{"formula": "ligand redistribution AlH2(C2H5)(g) + BH3(g) → AlH3(g) + BH2CH2CH3(g)", "xc": "ωB97X-D3(BJ)", "length of the newly formed Al–H bond in the first product [Å]": 1.59, "Mayer's bond order for the new aluminum-hydrogen bond in the first-listed product": 0.95, "Hirshfeld partial charge on the Al atom of the first product [e]": 0.49, "B–C internuclear separation for the new bond in the second-listed product [Å]": 1.56, "B-C Mayer BO (bond formed, product 2)": 1.10, "Hirshfeld charge of the boron atom in the second product [e]": 0.17}